BaCaMgWN4 [P-1, no. 2] by r²SCAN => crystal density 5.96 g/cm³, energy above the lowest-energy combination of other phases 29 meV per atom, cohesive energy per atom 5.27 eV/atom
Hf(SeO3)2 [P-3], (0001) surface by r²SCAN+rVV10 => γ_surf 0.1 J m-2